First-principles data

compound & symmetry & system & method & remark & substitution energy [eV] \\
\hline
AZTS (Ag$_2$ZnSnS$_4$) & I$\bar{4}$2m & $\mathrm{W_{Sn}}$ center, 1 in 4 & GGA-PBEsol & doubtful & 1.27 \\